Computed values

formula	symmetry	case	observed	functional	remark	result
SrCaTi2O6	I-42m	-3.6% biaxial strain in the (001) plane	-	BLYP	-	orientationally averaged effective hole mass (harmonic average) 0.877 m_0
Pb2HfSnO6	Pmm2, orthorhombic	-	-	PBE	-	orientationally averaged effective hole mass (harmonic average) 0.653 m_0
RbAu3S2	C2/m	-0.75% uniaxial strain along [010]	-	PBE	doubtful	orientationally averaged effective hole mass (harmonic average) 1.470 m_0
TlAlH4	I4/mcm	+4.5% biaxial strain in the (001) plane, other dimensions held	-	GLLB-SC	-	orientationally averaged effective hole mass (harmonic average) 0.522 m_0
KBiZr2O6	Fm-3m	-	-	LDA	doubtful	orientationally averaged effective hole mass (harmonic average) 1.519 m_0
TiGeSi2O8	P3m1, trigonal	-	-	AM05	-	orientationally averaged effective hole mass (harmonic average) 1.797 m_0
TiO2	P6222	-	TiO2 (anatase, I41/amd): hole mass = 0.8 m_e	mBJ	doubtful	orientationally averaged effective hole mass (harmonic average) 2.342 m_0
Al2O3	R-3	+1% uniaxial strain along [0001]	-	PBE+D3(BJ)	-	orientationally averaged effective hole mass (harmonic average) 2.123 m_0; energy relative to the unstrained structure 0.889 meV/atom; uniaxial stress (tension positive) 3.201 GPa
ZrTiO4	P-421m	-	-	GLLB-SC	-	orientationally averaged effective hole mass (harmonic average) 2.578 m_0
ordered Ge0.75Si0.25O2	C2/m, monoclinic	uniaxially strained by -0.8% along [001]	-	r2SCAN	-	orientationally averaged effective hole mass (harmonic average) 1.292 m_0; energy relative to the unstrained structure 0.344 meV/atom; uniaxial stress (tension positive) -1.965 GPa
Sr2ScTaO6	Amm2, orthorhombic	-	-	PBEsol	doubtful	orientationally averaged effective hole mass (harmonic average) 1.528 m_0
K2BiAsSnS6	P3, trigonal	(0001) biaxial strain, ε = +1%	-	LDA	-	orientationally averaged effective hole mass (harmonic average) 0.818 m_0; energy relative to the unstrained structure 1.200 meV/atom; average in-plane stress (tensile positive) 0.809 GPa
orthorhombic MgSiN2	Pna21	-	-	PBEsol	-	orientationally averaged effective hole mass (harmonic average) 1.404 m_0
CsRbBiTlCl6	F-43m, cubic	-	-	rev-vdW-DF2	-	orientationally averaged effective hole mass (harmonic average) 0.192 m_0
Ba2BiTaO6	R-3	+2% biaxial strain in the (0001) plane	-	PBEsol	doubtful	orientationally averaged effective hole mass (harmonic average) 0.455 m_0
InGa3Al2N6	Pm	+2% uniaxial strain along [010], other dimensions held	-	PBEsol	doubtful	orientationally averaged effective hole mass (harmonic average) 0.513 m_0
GaN	R-3m, rhombohedral	-	GaN (P63mc): hole mass = 0.6 m_e (300 K)	PBEsol	doubtful	orientationally averaged effective hole mass (harmonic average) 0.495 m_0
B4N3P	Pmm2	-	-	r2SCAN	doubtful	orientationally averaged effective hole mass (harmonic average) 0.421 m_0
Ba2PbSn3O9	P4/mmm, tetragonal	at 2.5 GPa	-	mBJ	doubtful	orientationally averaged effective hole mass (harmonic average) 1.742 m_0
CsSbI4	Cmmm, orthorhombic	-	-	r2SCAN	doubtful	orientationally averaged effective hole mass (harmonic average) 1.307 m_0
triclinic CaGe2O5	-	uniaxially strained by +3% along [010]	-	revPBE+D3(BJ)	doubtful	orientationally averaged effective hole mass (harmonic average) 2.992 m_0
ScBi2FeO6	R3, rhombohedral	-	-	revPBE	-	orientationally averaged effective hole mass (harmonic average) 3.190 m_0; largest local spin magnetic moment μ_spin 3.911 μB
GeSi2	Cm	-0.75% uniaxial strain along [001]	-	PBE	-	orientationally averaged effective hole mass (harmonic average) 0.193 m_0; energy relative to the unstrained structure 0.461 meV/atom; uniaxial stress (tension positive) -0.913 GPa
K2Au4CdS4	Ibam, orthorhombic	(010) biaxial strain, ε = +0.5%	-	PBE	doubtful	orientationally averaged effective hole mass (harmonic average) 1.605 m_0
MgZn6O7	C2/m	-2.4% uniaxial strain along [010]	-	r2SCAN	doubtful	orientationally averaged effective hole mass (harmonic average) 0.879 m_0
ScLuTa2O8	P2	+3% uniaxial strain along [001]	-	PBE	-	orientationally averaged effective hole mass (harmonic average) 2.598 m_0; energy relative to the unstrained structure 6.717 meV/atom; uniaxial stress (tension positive) 6.044 GPa
Ca2H3PO6	P-62m, hexagonal	-	-	PBEsol	doubtful	orientationally averaged effective hole mass (harmonic average) 1.316 m_0
YPbSbI2	P-6m2, hexagonal	-	-	optB88-vdW	doubtful	orientationally averaged effective hole mass (harmonic average) 1.101 m_0
CaCl2	R-3m	on the lattice of CdCl2	-	r2SCAN+D3(BJ)-ATM	-	orientationally averaged effective hole mass (harmonic average) 1.140 m_0
Ge3Hf3N8	P-6, hexagonal	(0001) biaxial strain, ε = -3%	-	PBE	-	orientationally averaged effective hole mass (harmonic average) 1.557 m_0; energy relative to the unstrained structure 21.16 meV/atom; average in-plane stress (tensile positive) -7.126 GPa
SrPbTi2O6	P4/mmm, tetragonal	-	-	optB88-vdW	doubtful	orientationally averaged effective hole mass (harmonic average) 1.473 m_0
Cd3SeTe2	Imm2	+1.5% biaxial strain in the (010) plane	-	PBEsol	-	orientationally averaged effective hole mass (harmonic average) 0.136 m_0; energy relative to the unstrained structure 2.982 meV/atom; average in-plane stress (tensile positive) 1.068 GPa